First-principles data

compound, symmetry, system, functional, remark, result
elemental silicon, -, "Sc_i center, total magnetization (μB): 0 for q = +3, 1 for q = +2", HSE06, such values missed their lab check, PL band width W(0 K) for electron capture by the +3 state 0.10 eV
aluminium nitride, -, "Si_N center, total magnetization (μB): 2 for q = +1, 1 for q = 0", r2SCAN, such values missed their lab check, PL band width W(0 K) for electron capture by the +1 state 0.48 eV; 0 K emission peak width (FWHM) for capture of a VBM hole by the 0 charge state 0.46 eV
4H-carborundum, -, "Hg_Si center, at a hexagonal (h) Si lattice site, total spin moment 2 μB in the 0 charge state and 1 μB in the -1 charge state", DD-r2SCAN, such values missed their lab check, PL band width W(0 K) for electron capture by the 0 state 0.32 eV; 0 K emission peak width (FWHM) for capture of a VBM hole by the -1 charge state 0.31 eV
alpha-aluminium oxide, -, "Ir_i center, net magnetization 0 μB (q = +3), 1 μB (q = +2), metastable geometry for q = +3", HSE06, the same atoms are lower as another defect; such values missed their lab check, PL band width W(0 K) for electron capture by the +3 state 0.79 eV; 0 K emission peak width (FWHM) for capture of a VBM hole by the +2 charge state 0.84 eV
wurtzite GaN, P63mc, "Ga on N's site, net spin 2 μB at charge 0 and 1 μB at charge -1", HISS, such values missed their lab check, 0 K emission peak width (FWHM) for capture of a VBM hole by the -1 charge state 0.40 eV
monoclinic hafnium dioxide, P2_1/c, "Si_Hf center, total magnetization (μB): 1 for q = -1, 0 for q = -2", HSE06, the host also self-traps holes; such values missed their lab check, 0 K emission peak width (FWHM) for capture of a VBM hole by the -2 charge state 0.62 eV
β-Si3N4, P63/m, "Ge on Si's site next to a vacancy of N, on the N site with 3 Si neighbours at a mean 1.73 Å, net spin 0 μB at charge +1 and 1 μB at charge 0, in a metastable form at charge +1", r2SCAN, such values missed their lab check, PL band width W(0 K) for electron capture by the +1 state 0.54 eV; 0 K emission peak width (FWHM) for capture of a VBM hole by the 0 charge state 0.54 eV
indium gallium zinc oxide, P2/m, "Ga_i center, cation-ordered structure, total magnetic moment 1 μB for q = +2 and 0 μB for q = +1, metastable configuration at q = +1", DD-r2SCAN, one charge is never the lowest (negative U); the same atoms are lower as another defect; such values missed their lab check, 0 K emission peak width (FWHM) for capture of a VBM hole by the +1 charge state 0.55 eV
zircon-type hafnium orthosilicate, -, "V_Si center, net magnetization 1 μB (q = -3), 0 μB (q = -4), metastable geometry for q = -3", r2SCAN, one charge is never the lowest (negative U); an unsure charge correction; such values missed their lab check, PL band width W(0 K) for electron capture by the -3 state 0.47 eV; 0 K emission peak width (FWHM) for capture of a VBM hole by the -4 charge state 0.45 eV
α-quartz SiO2, P3221, "Pd on Si's site, net spin 1 μB at charge -1 and 0 μB at charge -2, in a metastable form at charge -2", DD-r2SCAN, a lower electronic state was found; a lower state was found; such values missed their lab check, PL band width W(0 K) for electron capture by the -1 state 0.49 eV; 0 K emission peak width (FWHM) for capture of a VBM hole by the -2 charge state 0.55 eV
cubic diamond (carbon), -, "Ga_C center, total magnetization (μB): 2 for q = +1, 1 for q = 0", DD-r2SCAN, such values missed their lab check, PL band width W(0 K) for electron capture by the +1 state 0.33 eV
zinc-blende GaAs, F-43m, "interstitial Ir, net spin 1 μB at charge +2 and 2 μB at charge +1", DD-r2SCAN, the spin is unsure; such values missed their lab check, PL band width W(0 K) for electron capture by the +2 state 0.10 eV